Calculated properties

rhombohedral Bi₂Te₂S (0001) covered by hexagonal WSe₂ (0001)
functional: r2SCAN+rVV10
interfacial work of separation: 0.274 J/m2
shortest distance across the interface: 3.67 Å
interface dipole: 0.00695 eV

SiO2 (I-42d)
functional: r2SCAN meta-GGA
modulus of rigidity (G): 32 GPa
Young's modulus (Y): 68 GPa
observed: SiO2 (amorphous): shear modulus 31.4 GPa (296 K); SiO2 (amorphous, vitreous): Young's modulus 73 GPa (298 K)

cubic HfN (100) covered by cubic HoTl (110)
functional: r2SCAN+rVV10
interfacial work of separation: 2.10 J/m2
shortest distance across the interface: 2.55 Å
contact potential difference: 1.69 eV

CdSb-type ZnAs (100) covered by tetragonal SrMoO₄ (112)
functional: r2SCAN+rVV10
interfacial work of separation: 0.511 J/m2
shortest distance across the interface: 2.09 Å
interface dipole: -1.12 eV

P63/mmc Ti3Al(20-21) on F-43m CuI(110)
functional: r2SCAN+rVV10 with HSE06 band edges
remark: this method failed a lab check: a barrier's change between two metals on one substrate
Schottky barrier to the conduction band: 1.16 eV
Schottky barrier to the valence band: 1.40 eV

Na/Ga₂AsSb (110) interface
functional: r2SCAN meta-GGA
interfacial energy: -0.643 J/m2

hexagonal Al₅C₃N (0001) covered by trigonal La₂O₃ (0001)
functional: r2SCAN+rVV10
interfacial work of separation: 0.795 J/m2
shortest distance across the interface: 1.92 Å
interface dipole: -0.348 eV

rhombohedral NaInSe₂ (101̄4) contacted by fcc Au (100)
functional: r2SCAN+rVV10 with HSE06 band edges
remark: this method failed a lab check: a barrier's change between two metals on one substrate
Schottky barrier to the conduction band: 0.321 eV
Schottky barrier to the valence band: 1.46 eV

junction between GaSb and Al₀.₄₃₇₅In₀.₅₆₂₅P, coherently strained to (001)-oriented InAs₀.₀₆₂₅P₀.₉₃₇₅
functional: HSE06 + spin-orbit coupling
CBM of Al0.4375In0.5625P relative to GaSb: -0.190 eV
VBM of GaSb relative to Al0.4375In0.5625P: 1.35 eV
computed band gap Eg of GaSb: 0.658 eV
computed band gap Eg of Al0.4375In0.5625P: 1.81 eV

monoclinic Ga₄GeO₈ (201̄) covered by cubic TiN (100)
functional: r2SCAN+rVV10
remark: this method failed a lab check: work of separation
interfacial work of separation: 0.856 J/m2

Fm-3m Al(110) on F-43m GaP(110)
functional: r2SCAN+rVV10
shortest distance across the interface: 2.39 Å
interface dipole: -1.01 eV

orthorhombic BaH₂ (100) covered by cubic FeCo (110)
functional: r2SCAN+rVV10
shortest distance across the interface: 1.68 Å
interface dipole: 2.21 eV

tetragonal Ba₂ZrO₄ (001) covered by hexagonal BeO (101̄0)
functional: r2SCAN+rVV10
interfacial work of separation: 1.47 J/m2
shortest distance across the interface: 1.72 Å
interface dipole: 3.14 eV

tetragonal PbTiO₃ (100)/hexagonal WS₂ (0001) heterojunction
functional: r2SCAN+rVV10 with HSE06 band edges
VBM of PbTiO₃ relative to WS₂: -0.455 eV
CBM of PbTiO₃ relative to WS₂: 0.898 eV

4H-SiC with an a-La₀.₆Si₀.₄O₁.₇ overlayer
functional: dielectric-dependent PBE0
remark: a learned potential made the glass
computed band-gap energy of the gate insulator: 6.51 eV

tetragonal SrWO₄ (101)/rhombohedral Al₂O₃ (011̄2) heterojunction
functional: r2SCAN+rVV10 with HSE06 band edges
VBM of SrWO₄ relative to Al₂O₃: -0.588 eV
CBM of SrWO₄ relative to Al₂O₃: -2.84 eV

Fm-3m NaCl(100) on R-3m Ba3V2O8(01-15), fit 3
functional: r2SCAN+rVV10 with HSE06 band edges
VBM of NaCl relative to Ba₃V₂O₈: -0.0700 eV
CBM of NaCl relative to Ba₃V₂O₈: 1.27 eV

Si/Ge on Si0.59375Ge0.40625(110)
functional: HSE06 + spin-orbit coupling
CBM of Ge relative to Si: 0.374 eV
VBM of Si relative to Ge: -0.870 eV
computed band gap Eg of Si: 1.00 eV
computed band gap Eg of Ge: 0.508 eV
observed: the interface of Ge with Si: valence band offset 0.17 eV (in size, Ge grown on crystalline Si, Ge likely amorphous, synchrotron photoemission); the interface of Si with Ge: conduction band offset 0.15 eV (Si's edge is the higher, 298 K, n-n heterojunction, Ge grown on cleaved Si, current-voltage)

In0.0625Al0.9375As/GaAs0.3125Sb0.6875 on In0.25Ga0.75As(001)
functional: HSE06 + spin-orbit coupling
CBM of GaAs₀.₃₁₂₅Sb₀.₆₈₇₅ relative to In₀.₀₆₂₅Al₀.₉₃₇₅As: 0.0936 eV
VBM of In₀.₀₆₂₅Al₀.₉₃₇₅As relative to GaAs₀.₃₁₂₅Sb₀.₆₈₇₅: -1.24 eV
computed band gap Eg of In₀.₀₆₂₅Al₀.₉₃₇₅As: 1.87 eV
computed band gap Eg of GaAs₀.₃₁₂₅Sb₀.₆₈₇₅: 0.727 eV

Fm-3m ScSe(100) on Fm-3m NiO(100)
functional: r2SCAN+rVV10
remark: this method failed a lab check: work of separation
interfacial work of separation: 0.604 J/m2

junction between Cd₀.₅Zn₀.₅Se and Zn₀.₂₅Mg₀.₇₅Se₀.₈₇₅Te₀.₁₂₅, coherently strained to (001)-oriented Zn₀.₆₂₅Cd₀.₃₇₅Se
functional: HSE06 + spin-orbit coupling
CBM of Zn0.25Mg0.75Se0.875Te0.125 relative to Cd0.5Zn0.5Se: 0.733 eV
VBM of Cd0.5Zn0.5Se relative to Zn0.25Mg0.75Se0.875Te0.125: 0.284 eV
computed band gap Eg of Cd0.5Zn0.5Se: 1.74 eV
computed band gap Eg of Zn₀.₂₅Mg₀.₇₅Se₀.₈₇₅Te₀.₁₂₅: 2.76 eV

α-B₆O (0001) covered by hexagonal MoTe₂ (0001)
functional: r2SCAN+rVV10
interfacial work of separation: 0.703 J/m2
shortest distance across the interface: 2.41 Å
interface dipole: -0.444 eV

NiGe/AlAs (001) interface
functional: r2SCAN with HSE06 band edges
remark: this method failed a lab check: a barrier's change between two contacts on one III–V crystal; this method failed a lab check: a barrier's change between two nitrides or other such compounds on Si or Ge
Schottky barrier to the conduction band: 0.834 eV
Schottky barrier to the valence band: 1.16 eV

columbite MgNb₂O₆ (010) covered by rhombohedral Al₂O₃ (011̄2)
functional: r2SCAN+rVV10
interfacial work of separation: 2.38 J/m2
shortest distance across the interface: 1.86 Å
interface dipole: 0.361 eV